DFT results

When Si: the Si(001) surface with 1 Ge and 3 O added, and 1 Si removed, structure 4cc4ef is calculated with PBEsol, the energy from the start is -0.40 eV.